cubic NbWMoCr (space group F-43m, no. 216) by DFT (r2SCAN) -> reflectivity (450 nm) 59 %, reflectivity (550 nm) 56 %, reflectivity (633 nm) 56 %, reflectivity (650 nm) 56 %